Computed values

- InGe2SbS5, sheet: GLLB-SC conduction-band effective mass 0.24 m₀
- BaPbZr2O6 (Pmm2): LDA conduction-band effective mass 0.65 m₀
- Tl3B2Ta2NbO12 (Amm2), on the lattice of K3B2Ta2NbO12: PBEsol conduction-band effective mass 0.66 m₀
- Ba3B2As4 (P2_12_12_1), at 2 GPa: r2SCAN conduction-band effective mass 0.70 m₀